First-principles data

SrNb₂O₆ (C2/c, monoclinic) was studied in DD-r2SCANH with spin-orbit coupling, where its smallest vertical gap relative to the band gap Eg, both from DD-r2SCANH equals 0.07 eV.
Within DD-r2SCANH with spin-orbit coupling, LiCa2CuN2 (P42/mnm) is found to have a smallest vertical gap relative to the band gap Eg, both from DD-r2SCANH of 0.00 eV.